| Crystal | Symmetry | Functional | Remark | Excess enthalpy over a mechanical mixture of Fm-3m CoAl$_2$ and Fm-3m CoGa$_2$ [meV per atom] |
|---|---|---|---|---|
| ordered CoAl$_{0.75}$Ga$_{1.25}$ | P-43m | LDA (VWN) | doubtful: it includes the strain energy of another functional's geometry | -12.45 |